Calculated properties

crystal & symmetry & method & remark & mean density of states in a window of roughly ±0.4 eV centred on E$_F$ [states/eV per atom] \\
\hline
Mg$_5$Ge & R32, rhombohedral & RPBE & doubtful & 0.457 \\